DFT results

sodium yttrium silver selenide (NaY$_2$AgSe$_4$) (P2/m, no. 10), at 3 GPa | DFT-r2SCAN | lowest optical phonon frequency at Γ (imaginary shown as negative) 34.59 cm^-1 | direction-averaged optical dielectric constant 6.718 | mean long-wavelength refractive index 2.592
ordered AlAs$_{0.25}$P$_{0.75}$ (Pmm2, no. 25) | MACE-MPA-0 (machine-learned potential) | lowest optical phonon frequency at Γ (imaginary shown as negative) 102.9 cm^-1
La$_5$YAu$_4$In$_2$ intermetallic (I4mm, no. 107), on the lattice of La5YAu4Ag2 | PET-OMat-S (machine-learned potential) | lowest optical phonon frequency at Γ (imaginary shown as negative) 25.74 cm^-1
TiSn (P63/mmc), on the lattice of TiGe | HISS | lowest optical phonon frequency at Γ (imaginary shown as negative) 168.7 cm^-1
cesium lithium gallium chloride (Cs$_2$LiGaCl$_6$) (P$\bar{3}$m1, no. 164) | DFT-PBEsol | lowest optical phonon frequency at Γ (imaginary shown as negative) 37.83 cm^-1 | direction-averaged optical dielectric constant 3.021 | mean long-wavelength refractive index 1.738 | birefringence Δn (n$_e$ − n$_o$) 0.001
Pb$_3$S$_2$Se (C2/c, no. 15), -1.6% biaxial strain in the (001) plane | DFT-PBEsol | lowest optical phonon frequency at Γ (imaginary shown as negative) 42.77 cm^-1
AsSeCl (P3m1, no. 156) | PET-MAD-S 1.6+D3(BJ) (machine-learned potential) | lowest optical phonon frequency at Γ (imaginary shown as negative) 97.44 cm^-1
ordered Ga$_{0.75}$Al$_{0.25}$Sb (Amm2, no. 38), +1.2% uniaxial strain along [001] | DFT-PBEsol | lowest optical phonon frequency at Γ (imaginary shown as negative) 40.42 cm^-1